a single Pd adatom on bare CoSi2(111), ending in a Si-Co-Si trilayer was studied in transition-state theory on r²SCAN+rVV10 (remark: this method missed its lab check on barriers), where its jump rate per path along the easiest diffusion direction at 25 °C equals 1.4e-07 s⁻¹, its jump rate per path along the easiest diffusion direction at 100 °C equals 0.0012 s⁻¹, its jump rate per path along the easiest diffusion direction at 250 °C equals 38 s⁻¹ and its jump rate per path along the easiest diffusion direction at 400 °C equals 12000 s⁻¹.
an V adatom on V(110) was studied in transition-state theory on PBEsol (remark: the same calculation in r2SCAN+rVV10 missed its lab check on barriers; functionals disagree on its spin), where its jump rate per path along the easiest diffusion direction at 25 °C equals 1.9e+10 s⁻¹ and its jump rate per path along the easiest diffusion direction at 100 °C equals 5.1e+10 s⁻¹.